DFT results

monoclinic KGeICl2 (space group P21/m, No. 11)
functional: r2SCAN+rVV10
electron m* (∥ a): 0.12 m_e
effective mass of electrons along the crystallographic b axis: 1.8 m_e
electron effective mass perpendicular to the ab plane: 22 m_e

Pd2ZrTe3 (space group P21/m)
functional: r2SCAN+rVV10
Vzz(Zr): -2.52 ×10²¹ V/m²
Zr quadrupolar asymmetry parameter ηQ: 0.98
magnitude of the Zr quadrupole coupling constant: 10.7 MHz
position of the highest-frequency peak in the zirconium NQR spectrum: 2.85 MHz

monoclinic PdSiSb (space group P21/c, No. 14)
functional: DFT-r2SCAN
imaginary part of the interband dielectric function at 0.5 eV: 19
imaginary part of the interband dielectric function at 0.75 eV: 25
imaginary part of the interband dielectric function at 1 eV: 28
imaginary part of the interband dielectric function at 1.25 eV: 28
imaginary part of the interband dielectric function at 1.5 eV: 28
imaginary part of the interband dielectric function at 2 eV: 36

monoclinic SnTl2Rb2Cl6 (space group C2/m, No. 12)
functional: r2SCAN+rVV10
VB1–VB2 splitting: 0.95 eV

tetragonal HfSc4N4 (space group I4/m, No. 87)
functional: DFT-r2SCAN
modulus of rigidity (G): 127 GPa
E-modulus: 308 GPa
Poisson ratio: 0.21
D_calc: 5.97 g/cm^3
modulus of hydrostatic compression: 179 GPa
A^U: 0.03

KTlZnCl6 (space group P312)
functional: r2SCAN+rVV10
magnitude of the Cl quadrupole coupling constant: 22.1 MHz
position of the highest-frequency peak in the chlorine NQR spectrum: 12.4 MHz

orthorhombic Ir8Ca3B6 (space group Fmmm, No. 69)
functional: DFT-r2SCAN
unscreened Drude plasma frequency ħω_p: 3.14 eV
minimum unscreened plasma energy over polarizations: 2.82 eV
lowest volume plasmon energy Ep: 18.15 eV
solar absorptance at zero transmittance: 50 %
T_lum (film thickness 10 nm): 27 %
spectral width of the indefinite-permittivity range: 0.00 eV

monoclinic CsSF5 (space group P21/m, No. 11)
functional: DFT-r2SCAN
conduction-band density-of-states effective mass: 4.3 m_e
effective density of states at the conduction band edge at 300 K: 2.2e+20 per cm³
energy offset of the second conduction band from the first: 0.26 eV
hole effective mass: 15 m_e
density of states effective mass of holes: 13 m_e
Nv at 300 K: 1.1e+21 per cm³

Mg2In3Bi (space group P-1)
functional: DFT-r2SCAN
calculated band gap Eg: 0.00 eV

monoclinic Li4O3H3Cl (space group P21/m, No. 11)
functional: DFT-r2SCAN
elastic constant C11: 55.0 GPa
elastic constant C12: 16.3 GPa
elastic constant C13: 18.3 GPa
elastic constant C22: 39.9 GPa
elastic constant C23: 14.3 GPa
elastic constant C33: 40.6 GPa

monoclinic C2H4O (space group P21/c, No. 14)
functional: r2SCAN+rVV10 shifted to the HSE06 gap
long-wavelength index of refraction: 1.53
optical permittivity ε_opt: 2.36
n(589 nm): 1.55
long-wavelength Δn: 0.054
double refraction for 589 nm light: 0.057
Vd: 75

tetragonal PtPd4Y5 (space group P4/mmm, No. 123)
functional: DFT-r2SCAN
nearest-neighbour Y–Pt distance: 3.01 Å
nearest-neighbour Y–Pd distance: 3.02 Å

monoclinic FeBa2Cl6 (space group P21/c, No. 14)
functional: r2SCAN+U+rVV10
hole effective mass along [010]: 14 m_e
m*h,a: 25 m_e

rhombohedral Al3PtPd3Ge (space group R3, No. 146)
functional: DFT-r2SCAN
Vzz(Pd): 1.07 ×10²¹ V/m²
Pd quadrupolar asymmetry parameter ηQ: 0.25
magnitude of the Pd quadrupole coupling constant: 17.0 MHz
position of the highest-frequency peak in the palladium NQR spectrum: 5.05 MHz
Vzz(Al): -1.55 ×10²¹ V/m²
Al quadrupolar asymmetry parameter ηQ: 0.45

LaNbO4 (space group P2/c)
functional: r2SCAN + spin-orbit coupling
magnitude of the valence-band spin splitting: 0.00 meV
valence-band linear Rashba/Dresselhaus spin-splitting coefficient: 0.00 eV Å
conduction-electron spin splitting: 0.00 meV
spin-splitting parameter α of the conduction band: 0.00 eV Å

monoclinic Mo2VKO8 (space group C2/c, No. 15)
functional: r2SCAN+U
nearest-neighbour Mo–O distance: 1.72 Å
nearest-neighbour V–O distance: 1.96 Å
nearest-neighbour K–O distance: 2.74 Å

Zn2MnSe3 (space group Cc)
functional: DFT-r2SCAN
avg. Bader vol. (Zn): 14.7 Å3
avg. Bader vol. (Mn): 15.3 Å3
avg. Bader vol. (Se): 32.1 Å3

AgIrF7 (space group Pnma)
functional: DFT-r2SCAN
E(VB) − E(VB−1) in the spin channel of the valence-band maximum: 0.00 eV

SrBiSb (space group P21/m)
functional: r2SCAN+rVV10
plasma energy: 1.65 eV
vF,rms: 4.39 ×10⁵ m/s
figure of merit ρ0λ: 86.9 ×10⁻¹⁶ Ω m²
lowest free-carrier plasma energy: 0.82 eV
largest intraband plasma frequency: 1.99 eV
product of bulk resistivity and mean free path (ρ0λ) along the optimal axis: 62.4 ×10⁻¹⁶ Ω m²

rhodochrosite (MnCO3) (space group R-3c)
functional: DFT-HSE06
calculated band gap Eg: 5.41 eV

trigonal Li2RaMgP2O8 (space group P-3, No. 147)
functional: DFT-r2SCAN
energy above the hull (EAH): 0.0 meV atom⁻¹
crystal binding energy relative to isolated atoms: 5.39 eV/atom
D_calc: 4.46 g/cm^3
spin-orbit-corrected formation energy per atom: -2.834 eV/atom

monoclinic AlPSe3 (space group C2/m, No. 12)
functional: r2SCAN+rVV10
hole effective mass along [010]: 0.20 m_e

hexagonal Hf4GeC2As (space group P-6m2, No. 187)
functional: DFT-r2SCAN
wavelength at the reflectance minimum: 400 nm
reflectivity at the dip: 40 %

orthorhombic GeO (germanium monoxide) (space group Imm2, No. 44)
functional: r2SCAN+rVV10 shifted to the HSE06 gap
long-wavelength index of refraction: 2.02
optical permittivity ε_opt: 4.07
n(589 nm): 2.11
long-wavelength Δn: 0.275
double refraction for 589 nm light: 0.340
Vd: 14
measured: GeO (amorphous): refractive index = 1.78